DFT results

At the r2SCAN-L level, CuMg (space group P4/mmm) shows an electronic DOS in a window of about ±0.4 eV centered on the Fermi energy of 0.296 states/eV per atom.
At the HSE06 level, Ta8Ge3C (space group P422) shows an electronic DOS in a window of about ±0.4 eV centered on the Fermi energy of 0.387 states/eV per atom, a G<sub>H</sub> of 108.1 GPa, a Hill Young's modulus E<sub>H</sub> of 280.3 GPa, an elastic constant C<sub>11</sub> of 374.4 GPa, an elastic constant C<sub>12</sub> of 158.1 GPa and an elastic constant C<sub>13</sub> of 173.7 GPa.
At the mBEEF level, hcp Ca (space group P63/mmc) shows an electronic DOS in a window of about ±0.4 eV centered on the Fermi energy of 1.222 states/eV per atom.
According to PBEsol, Ag<sub>2</sub>Al (space group Cmcm) has an electronic DOS in a window of about ±0.4 eV centered on the Fermi energy of 0.268 states/eV per atom.
At the WC level, Ru4NiRh3P4 (space group P-43m) (remark: doubtful) shows an electronic DOS in a window of about ±0.4 eV centered on the Fermi energy of 0.748 states/eV per atom.
At the r2SCAN+rVV10 level, Au3Sn2Pb (space group R32) shows an electronic DOS in a window of about ±0.4 eV centered on the Fermi energy of 0.341 states/eV per atom.
At the r²SCAN level, Ge<sub>3</sub>SSe<sub>2</sub>Y<sub>6</sub> (space group C2/m) (ε<sub>biax</sub> = +1.5% in the (001) plane) shows an electronic DOS in a window of about ±0.4 eV centered on the Fermi energy of 0.197 states/eV per atom, a strain energy of 4.590 meV per atom and an avg. in-plane stress (+ = tension) of 2.009 GPa.
At the PBEsol level, Ni2PdSn (space group P4/mmm) (remark: doubtful: the average over energy may be far from the value at the Fermi level itself, and can even change the other way) shows an electronic DOS in a window of about ±0.4 eV centered on the Fermi energy of 0.751 states/eV per atom.
At the BEEF-vdW level, MoSe<sub>4</sub>Zr (space group Pmmn) shows an electronic DOS in a window of about ±0.4 eV centered on the Fermi energy of 0.625 states/eV per atom.
According to LDA, Au<sub>4</sub>CuMn (space group P2/m) has an electronic DOS in a window of about ±0.4 eV centered on the Fermi energy of 0.422 states/eV per atom, a spin polarization ratio near the Fermi energy of -28.54 % and a largest local spin magnetic moment μ<sub>spin</sub> of 3.723 μ_B.
At the r2SCAN+D3(BJ) level, Nb<sub>2</sub>VZr (space group Imm2) shows an electronic DOS in a window of about ±0.4 eV centered on the Fermi energy of 1.186 states/eV per atom, a spin polarization ratio near the Fermi energy of -1.20 % and a largest local spin magnetic moment μ<sub>spin</sub> of 2.295 μ_B.
According to r²SCAN, Mn<sub>2</sub>NiRh<sub>3</sub>Sc<sub>2</sub> (space group Fmmm) has an electronic DOS in a window of about ±0.4 eV centered on the Fermi energy of 0.318 states/eV per atom, a spin polarization ratio near the Fermi energy of 15.75 %, a largest normal-mode wavenumber at the simulation cell's Brillouin-zone center of 291.1 cm^-1, a largest local spin magnetic moment μ<sub>spin</sub> of 4.051 μ_B and an energy of mixing ΔE<sub>mix</sub> (reference states: ScMnRh<sub>2</sub> and ScMnNi<sub>2</sub>, both in space group P4/mmm) of -18.18 meV per atom.
According to vdW-DF-C09, Ni10SnGe (space group C2/m) has an electronic DOS in a window of about ±0.4 eV centered on the Fermi energy of 1.335 states/eV per atom, a spin polarization ratio near the Fermi energy of -16.70 % and a largest local spin magnetic moment μ<sub>spin</sub> of 0.192 μ_B.
At the HSE06 level, ordered Pd<sub>2</sub>Si<sub>0.25</sub>Ge<sub>0.75</sub> (space group I4mm) shows an electronic DOS in a window of about ±0.4 eV centered on the Fermi energy of 0.149 states/eV per atom and an energy of mixing ΔE<sub>mix</sub> (reference states: Pd<sub>2</sub>Si and Pd<sub>2</sub>Ge, both in space group P4/nmm) of 2.440 meV per atom.
According to r²SCAN, AuCuY<sub>10</sub> (space group I4/mmm) (keeping the La<sub>10</sub>CuAu lattice) has an electronic DOS in a window of about ±0.4 eV centered on the Fermi energy of 1.546 states/eV per atom.
At the PBEsol level, CuAg2 (space group Fmmm) (remark: doubtful: the cells may differ in a second way, such as a distortion that only some of them made, so their differences needn't come from the stated change) shows an electronic DOS in a window of about ±0.4 eV centered on the Fermi energy of 0.275 states/eV per atom and a largest normal-mode wavenumber at the simulation cell's Brillouin-zone center of 196.9 cm^-1.
According to LDA, Fe8Co2AlSn (space group I4/mmm) has an electronic DOS in a window of about ±0.4 eV centered on the Fermi energy of 1.126 states/eV per atom, a spin polarization ratio near the Fermi energy of -20.99 % and a largest local spin magnetic moment μ<sub>spin</sub> of 2.575 μ_B.
According to PBEsol, Al<sub>3</sub>AsN<sub>2</sub> (space group P3m1) has an electronic DOS in a window of about ±0.4 eV centered on the Fermi energy of 0.181 states/eV per atom.
According to WC, LaScSb (space group P4/nmm) has an electronic DOS in a window of about ±0.4 eV centered on the Fermi energy of 1.304 states/eV per atom.
At the LDA level, Al<sub>6</sub>IrNiRh<sub>4</sub> (space group I4/mmm) shows an electronic DOS in a window of about ±0.4 eV centered on the Fermi energy of 0.383 states/eV per atom.
Measurements on MnO (Fm-3m) find an ordered moment of 4.79 μB (for Mn). At the LDA level, zinc-blende MnO shows an electronic DOS in a window of about ±0.4 eV centered on the Fermi energy of 0.957 states/eV per atom, a spin polarization ratio near the Fermi energy of 33.73 % and a largest local spin magnetic moment μ<sub>spin</sub> of 3.534 μ_B.
At the LDA level, SScSeY (space group Cm) shows an electronic DOS in a window of about ±0.4 eV centered on the Fermi energy of 0.346 states/eV per atom.
According to r²SCAN, AuPtSr<sub>8</sub> (space group C2/m) has an electronic DOS in a window of about ±0.4 eV centered on the Fermi energy of 0.883 states/eV per atom, a largest normal-mode wavenumber at the simulation cell's Brillouin-zone center of 129.1 cm^-1 and an energy of mixing ΔE<sub>mix</sub> (reference states: Sr<sub>4</sub>Pt and Sr<sub>4</sub>Au, both in space group P2/m) of 0.898 meV per atom.
At the LDA level, cubic BaNbO<sub>3</sub> shows an electronic DOS in a window of about ±0.4 eV centered on the Fermi energy of 0.254 states/eV per atom.
According to LDA, As<sub>4</sub>Au<sub>2</sub>Ba<sub>3</sub>Cu<sub>2</sub> (space group P-3m1) has an electronic DOS in a window of about ±0.4 eV centered on the Fermi energy of 0.442 states/eV per atom.
According to PBEsol, GdIr3Pt2 (space group Cmmm) has an electronic DOS in a window of about ±0.4 eV centered on the Fermi energy of 0.804 states/eV per atom, a spin polarization ratio near the Fermi energy of 0.16 % and a largest local spin magnetic moment μ<sub>spin</sub> of 6.954 μ_B.
According to HSE12, In<sub>3</sub>Mg (space group Fmmm) has an electronic DOS in a window of about ±0.4 eV centered on the Fermi energy of 0.354 states/eV per atom.
At the r2SCAN-L level, FeCoSi4 (space group I422) shows an electronic DOS in a window of about ±0.4 eV centered on the Fermi energy of 0.550 states/eV per atom.
At the HSE06 level, OsRh<sub>2</sub>Ta (space group C2/m) shows an electronic DOS in a window of about ±0.4 eV centered on the Fermi energy of 0.489 states/eV per atom.
According to r²SCAN, Al<sub>6</sub>CoNi<sub>3</sub>Ti<sub>2</sub> (space group I4mm) has an electronic DOS in a window of about ±0.4 eV centered on the Fermi energy of 0.596 states/eV per atom, a largest normal-mode wavenumber at the simulation cell's Brillouin-zone center of 372.7 cm^-1 and an energy of mixing ΔE<sub>mix</sub> (reference states: TiNi<sub>2</sub>Al<sub>3</sub> and TiCo<sub>2</sub>Al<sub>3</sub>, both in space group P4/mmm) of 10.98 meV per atom.
At the PBEsol level, ordered Cu<sub>2</sub>Al<sub>0.5</sub>Ga<sub>0.5</sub>S<sub>3</sub> (space group Cm) (ε<sub>biax</sub> = -1.2% in the (001) plane) shows an electronic DOS in a window of about ±0.4 eV centered on the Fermi energy of 0.483 states/eV per atom, a strain energy of 2.495 meV per atom and an avg. in-plane stress (+ = tension) of -1.877 GPa.
At the TM level, C<sub>2</sub>Fe<sub>2</sub>La (space group Fmmm) shows an electronic DOS in a window of about ±0.4 eV centered on the Fermi energy of 0.748 states/eV per atom.